First-principles data

## 3C-carborundum, Fe substitutional on Si, 3C polytype, charge 0, spin 2, about C3v symmetry
DD-PBE0 on HSE06 geometries results
remark: may be spin-contaminated
total net spin on carbon atoms: 0.33 electrons
total net spin on iron atoms: 3.42 electrons
total net spin on silicon atoms: 0.24 electrons

## monoclinic hafnium(IV) oxide, Mg substitutional on Hf complexed with a C substitutional on O, charge +1, spin 1/2, on the O site with 3 Hf at a mean 2.08 Å, about C1 symmetry
DFT-HSE06 results
total net spin on carbon atoms: 0.60 electrons
total net spin on hafnium atoms: 0.06 electrons
total net spin on magnesium atoms: 0.05 electrons
total net spin on oxygen atoms: 0.29 electrons